Crystal & Symmetry & Method & Occupation n_3p per Si atom & Occupied Si 3p band centre relative to EF [eV] \\
\hline
UNi2Si2 & I4/mmm & r²SCAN & 2.9 & -3.70 \\